At the r²SCAN level, tetragonal BaWSe4 in I41/amd, tetragonal (remark: without LO-TO splitting) shows a highest zone-center phonon frequency of 321 cm⁻¹.

At the r²SCAN level, Nb2CSb in P63/mmc (on the lattice of Hf2CSb) (remark: without LO-TO splitting) shows a highest zone-center phonon frequency of 547 cm⁻¹.

At the MACE-MPA-0 (machine-learned potential) level, rhombohedral Sn7Se4Te3 in R3m, rhombohedral shows a shear modulus (Hill average) of 20.35 GPa, a Young's modulus (Hill average) of 52.64 GPa, an elastic constant C11 of 69.64 GPa, an elastic constant C12 of 25.08 GPa, an elastic constant C13 of 34.76 GPa and an elastic constant C33 of 54.36 GPa.

According to OFR2, hexagonal Ti4AuC2S in P-6m2, hexagonal (in the unit cell of V4AuC2S) has a calculated band gap of 0.00 eV.

At the r²SCAN level, tetragonal ZrPtGa5 in P4/mmm, tetragonal shows a density of states within about 0.2 eV of the Fermi level of 0.368 states/eV per atom.

At the LDA level, cubic neon in Pm-3n, cubic (remark: without LO-TO splitting) shows a highest zone-center phonon frequency of 203 cm⁻¹.

At the PBEsol level, hexagonal copper gallium sulfide in P63/mmc, hexagonal shows an elastic constant C33 of 293.8 GPa, an elastic constant C44 of 4.02 GPa and a Poisson's ratio (Hill average) of 0.381.

According to LDA, trigonal Cd3Mn3Se4Te2 in P3m1, trigonal (remark: not the ground state) has a density of states within about 0.4 eV of the Fermi level of 0.442 states/eV per atom, a spin polarisation near the Fermi level of -75.60 % and a largest spin moment on one atom of 4.290 μB.

At the PBEsol level, rhombohedral BiGeTe2 in R-3m, rhombohedral shows a formation energy of -0.06 eV per atom.

At the HSEsol level, RbPSe3 in Immm shows a calculated band gap of 1.48 eV.

According to PBEsol, B4PAsSb2 in R3m has a volume of 15.1 Å³ per atom.

At the r²SCAN level, In3PS3 in Cm shows a formation energy of -0.62 eV per atom.

According to r2SCAN+rVV10, tetragonal Hf4RhIn in P4/mmm, tetragonal ((001) in-plane biaxial strain of -1.2%) has a density of states within about 0.2 eV of the Fermi level of 0.597 states/eV per atom.

According to HISS, orthorhombic Ta2WVS8 in Pmm2, orthorhombic has a net magnetic moment of 0.17 μB per atom.

At the HSE06 level, BiSO3F in P21/m shows a lowest optical phonon at the zone centre (negative if imaginary) of 41.95 cm⁻¹.

At the r²SCAN level, orthorhombic Rb2NaAgTiS4 in C222, orthorhombic shows a mean electron effective mass of 1.48 electron masses.